DFT results

Pb6 S5 Se1 (space group P3̄m1), point defect N_{S} (site 2 of 3), 1 in 15 by DD-PBE0 => computed width of the largest electronic gap close to E_F 0.405 eV